DFT results

Calculations on Be4O7Te (F-43m) (at 12 GPa) with PBE0@PBE yield a computed band gap of 4.5 eV.
With GW (G0W0 from PBEsol), we obtain for zinc-blende BeSe (F-43m) (uniaxially strained by +2% along [110]) a computed band gap of 3.5 eV. Experiment gives unstrained BeSe (F-43m) a band gap of 4.2 eV.
Calculations on ZrSi2O6 (C222) with PBE0 yield a computed band gap of 7.5 eV.
With hybrid DFT (HSE06), we obtain for a nanosheet of SbScSeTe2 a computed band gap of 1.6 eV.
With HSE06@PBE, we obtain for Cl7Ga4 (R-3m) (at 6 GPa) a computed band gap of 3.7 eV.
Calculations on Co6NbTa (P-6m2) (uniaxial [0001] strain of +2.4%, laterally clamped) with DFT (r2SCAN) yield a computed band gap of 0.0 eV.
With LAK, we obtain for GeO8Sc4 (C2/m) (same cell size and shape as Ga4GeO8) a computed band gap of 4.4 eV.
Calculations on Al4SSe2Te (P3) (+2% (0001) biaxial strain, out-of-plane dimension fixed) with optB88-vdW yield a computed band gap of 1.1 eV.
With DFT-PBE, we obtain for HfN3NbTi (P3m1) a computed band gap of 0.0 eV.
Calculations on O2Si (Pnma) with HSE06@PBE yield a computed band gap of 7.2 eV. As measured, O2Si (phase not stated) has a band gap of 9.0 eV (300 K).
With DFT (r2SCAN), we obtain for a sheet of InGaNb2S4Se4 (on the lattice of ScInNb2S4Se4) a computed band gap of 0.3 eV.
With rev-vdW-DF2, we obtain for MoReS4 (P-6m2) a computed band gap of 0.0 eV.
With DFT-PBEsol, we obtain for Al2GaP3 (Imm2) a computed band gap of 1.5 eV.
With PBE0@PBE, we obtain for vacancy-ordered double perovskite Br6Rb2Sn (same cell size and shape as Cs2SnBr6) a computed band gap of 3.1 eV.
With DFT-PBEsol, we obtain for Au2CuLiSe2 (P-6m2) a computed band gap of 0.0 eV.
Calculations on a nanosheet of BrHfN (biaxial in-plane strain ε = +2%) with DFT-PBE yield a computed band gap of 2.0 eV.
Calculations on TaGa3 (I4/mmm) (+2% biaxial strain in the (001) plane) with DFT-PBE yield a computed band gap of 0.0 eV.
Calculations on Li2CaSiO4 (I-42m) with HSE06@PBE yield a computed band gap of 7.3 eV.
Calculations on ZrHfO4 (P-4m2) (at 9 GPa) with DFT (LDA) yield a computed band gap of 4.1 eV.
Calculations on Mo3Se8W (Pmm2) (biaxial ε_∥ = +0.75%, (010) plane) with PBE+D3(BJ) yield a computed band gap of 0.7 eV.
With revPBE, we obtain for SSiZn3 (P3m1) a computed band gap of 0.0 eV.
Calculations on AgGeMnPt (F-43m) (same cell size and shape as MnCoAgGe) with AM05 yield a computed band gap of 0.0 eV.
Calculations on Al2CPTi4 (P-3m1) with DFT-PBEsol yield a computed band gap of 0.0 eV.
With HSE06@PBE, we obtain for Cd4SSeTe2 (P3m1) (biaxial ε_∥ = +0.75%, (0001) plane) a computed band gap of 0.8 eV.